Simulation summary

compound; space group; system; theory; remark; result; experiment
scandium gallium nitride (Sc2GaN3); No. 139; -; PBEsol; -; "G_VRH 144.6 GPa; Young's modulus (Voigt–Reuss–Hill average) 352.8 GPa; elastic stiffness constant C11 418.0 GPa; elastic stiffness constant C12 69.51 GPa; elastic stiffness constant C13 137.3 GPa"; -
NiCu2 intermetallic; No. 12; -; PBE; -; mean distance between the nickel site and the 12 closest atoms 2.535 Å; -
beta-Si3N4; P63/m; started as P63; PBE; -; B0 233 GPa; bulk modulus = 225 GPa (β, ceramic, sintered with 2 wt% Al2O3 and 6 wt% Y2O3, over 99.5% dense)
lithium yttrium zinc phosphide (LiYZn6P5); No. 107; at 1 GPa; PBE+D3(BJ); -; density of electronic states g(E) within roughly 0.4 eV on either side of the Fermi level 0.243 states/eV per atom; -
Ga4TeSe2S; No. 156; P3m1 order with 12% unlike pairs; PBE+D3(BJ); -; formation energy from the elements -0.51 eV atom⁻¹; -
ordered Nb0.5Ta0.5Al5; No. 148; -; TPSS; -; density of electronic states g(E) within roughly 0.4 eV on either side of the Fermi level 0.306 states/eV per atom; -
As2Sb2Se3Te3; No. 12; -; MACE-MPA-0 (machine-learned potential); without LO-TO splitting; highest Γ-point phonon frequency 202 cm-1; -
Sb2STe2; -; sheet; PBE+D3; doubtful; conduction band minimum below the vacuum level 4.97 eV; -
trigonal Se; -; -; r²SCAN+rVV10; -; lowest q = 0 optical phonon frequency ν_opt (minus sign if imaginary) 108.8 cm-1; -
Pt3CoGe2Si2; No. 6; -; MACE-MPA-0 (machine-learned potential); -; "G_VRH 63.82 GPa; Young's modulus (Voigt–Reuss–Hill average) 170.5 GPa"; -
ordered W0.25Mo0.75S2; No. 187; -; LDA; -; harmonic average of the effective mass of holes over crystal directions 0.773 m0; -
indium gallium aluminum phosphide (In3GaAlP5); No. 8; -; PBE; -; "density ρ 4.119 g cm⁻³; average nearest-neighbor distance 2.439 Å; lattice parameter along the a axis 13.54 Å; b lattice parameter 4.083 Å; lattice parameter c 9.989 Å; β (conventional cell) 119.5 degrees"; -